Within r²SCAN+rVV10, Y2PS (R-3m) is found to have a density of 4.57 g/cm³, an energy above competing phases of -4 meV/atom, a cohesive energy of 6.00 eV/atom and a states at Fermi level of 0.31 per eV per atom.

Mn5Si3-type Y₅Si₃ was studied in r²SCAN, where its density equals 4.43 g/cm³, its energy above competing phases equals -54 meV/atom, its cohesive energy equals 5.11 eV/atom and its states at Fermi level equals 0.51 per eV per atom. In experiments on Y5Si3 (P63/mcm), the density is 4.5 g/cm³ (D8_8).

Within r²SCAN+rVV10, CoGa₂S₄ (cobalt thiogallate) (I4̄) is found to have a density of 3.82 g/cm³, an energy above competing phases of -17 meV/atom and a cohesive energy of 4.08 eV/atom.

ZnTa2O6 (P42/mnm) was studied in r²SCAN, where its density equals 8.41 g/cm³, its energy above competing phases equals 6 meV/atom and its cohesive energy equals 6.58 eV/atom.

Tm₂InTe (P4/mmm) was studied in r²SCAN+rVV10, where its density equals 9.34 g/cm³, its energy above competing phases equals 232 meV/atom and its states at Fermi level equals 0.57 per eV per atom.

Within r²SCAN+rVV10, Mg(ClO₄)₂·2H₂O (C2/m) is found to have a density of 2.37 g/cm³, an energy above competing phases of 47 meV/atom and a cohesive energy of 3.27 eV/atom.

Within r²SCAN, ZrCrSi (Pnma) (non-spin-polarized) is found to have a density of 6.14 g/cm³, a cohesive energy of 5.15 eV/atom and a states at Fermi level of 0.506 per eV per atom.

BiInTe (C2/m) was studied in r²SCAN+rVV10, where its density equals 7.06 g/cm³, its energy above competing phases equals 25 meV/atom and its cohesive energy equals 2.82 eV/atom.

Within r²SCAN, BaFe₃As₃ (P2₁/m) is found to have a density of 6.03 g/cm³, an energy above competing phases of 44 meV/atom, a cohesive energy of 4.00 eV/atom and a states at Fermi level of 0.25 per eV per atom.

Ba2PtSi3 (Fmmm) was studied in r²SCAN, where its density equals 6.00 g/cm³, its energy above competing phases equals 14 meV/atom, its cohesive energy equals 4.71 eV/atom and its states at Fermi level equals 0.54 per eV per atom.

Sc4N2S3 (C2/m) was studied in r²SCAN, where its density equals 3.22 g/cm³, its energy above competing phases equals 42 meV/atom and its cohesive energy equals 5.97 eV/atom.

Within r²SCAN, Sr2ZnWO6 (P21/c) is found to have a density of 6.92 g/cm³, an energy above competing phases of -5 meV/atom and a cohesive energy of 5.72 eV/atom.

Within HSE06, Na8Tl7Ni8GeF48 (C2) is found to have a density of 4.95 g/cm³ and an energy above competing phases of 47 meV/atom.

V7Al45 (C2/m) was studied in r²SCAN, where its density equals 3.17 g/cm³, its energy above competing phases equals 17 meV/atom, its cohesive energy equals 3.90 eV/atom and its states at Fermi level equals 0.38 per eV per atom. Experimentally, it has a density of 3.099 g/cm³ (X-ray).

Within r²SCAN, BiMg₃₂Nb₁₅O₇₂ (P3) is found to have a density of 4.52 g/cm³, an energy above competing phases of 1 meV/atom and a cohesive energy of 5.92 eV/atom.

LaNi₄Bi₁₂ (Im3̄) was studied in r²SCAN+rVV10, where its density equals 10.75 g/cm³, its energy above competing phases equals 32 meV/atom, its cohesive energy equals 3.33 eV/atom and its states at Fermi level equals 0.62 per eV per atom.

Within r²SCAN, Na8Si7O18 (R-3m) is found to have a density of 3.02 g/cm³, an energy above competing phases of 30 meV/atom and a cohesive energy of 5.47 eV/atom.

Pt₃Te₈ (R3̄) was studied in r²SCAN+rVV10, where its density equals 9.66 g/cm³, its energy above competing phases equals 84 meV/atom, its cohesive energy equals 3.76 eV/atom and its states at Fermi level equals 0.51 per eV per atom.

Within r²SCAN+rVV10, LaGe3 (R-3m) is found to have a density of 6.84 g/cm³, an energy above competing phases of 83 meV/atom, a cohesive energy of 4.61 eV/atom and a states at Fermi level of 0.41 per eV per atom.

Within r²SCAN, In₂TeO₆ (indium tellurate) (P4₂/mnm) is found to have a density of 6.77 g/cm³, an energy above competing phases of 24 meV/atom and a cohesive energy of 4.24 eV/atom.

Within GGA-PBEsol, Ni₂Ir (Cmcm) is found to have a density of 14.72 g/cm³, an energy above competing phases of 37 meV/atom and a states at Fermi level of 1.39 per eV per atom.

LaNi₄Cu (P6̄m2) was studied in r²SCAN, where its density equals 8.51 g/cm³, its energy above competing phases equals 2 meV/atom, its cohesive energy equals 4.63 eV/atom and its states at Fermi level equals 0.74 per eV per atom.

Within r²SCAN, Ta₄Mo₃Ir (Pmmm) is found to have a density of 15.17 g/cm³, an energy above competing phases of 16 meV/atom, a cohesive energy of 7.34 eV/atom and a states at Fermi level of 0.58 per eV per atom.

Within r²SCAN, Cu2CdGeSeS3 (Cm) is found to have a density of 4.93 g/cm³, an energy above competing phases of 13 meV/atom and a cohesive energy of 3.50 eV/atom.

Within r²SCAN, Pr₂GaTe (Cmcm) is found to have a density of 6.60 g/cm³, an energy above competing phases of 22 meV/atom and a states at Fermi level of 0.53 per eV per atom.

Ta₃GaC (Cmcm) was studied in r²SCAN, where its density equals 14.23 g/cm³, its cohesive energy equals 7.42 eV/atom and its states at Fermi level equals 0.382 per eV per atom.

LuPt2Cu3 (P6/mmm) was studied in r²SCAN+rVV10, where its density equals 13.58 g/cm³, its energy above competing phases equals 63 meV/atom, its cohesive energy equals 5.43 eV/atom and its states at Fermi level equals 0.28 per eV per atom.

InZr₆N₄ (Cmcm) was studied in LDA, where its density equals 7.61 g/cm³, its energy above competing phases equals 75 meV/atom and its states at Fermi level equals 0.41 per eV per atom.

Ra4GeSiS8 (Pmc21) was studied in r²SCAN+rVV10, where its density equals 5.39 g/cm³, its energy above competing phases equals 0 meV/atom and its cohesive energy equals 4.65 eV/atom.

Ag₃HfTe₄ (P4̄3m) was studied in r²SCAN, where its density equals 6.29 g/cm³, its energy above competing phases equals 58 meV/atom, its cohesive energy equals 3.38 eV/atom and its states at Fermi level equals 1.08 per eV per atom.

CrTi2O6 (P-31m) was studied in GGA-PBEsol, where its density equals 4.63 g/cm³, its energy above competing phases equals 137 meV/atom and its states at Fermi level equals 0.20 per eV per atom.

Within r²SCAN, Cu₂InS₃ (Fdd2) is found to have a density of 4.73 g/cm³, an energy above competing phases of -5 meV/atom, a cohesive energy of 3.71 eV/atom and a states at Fermi level of 0.45 per eV per atom.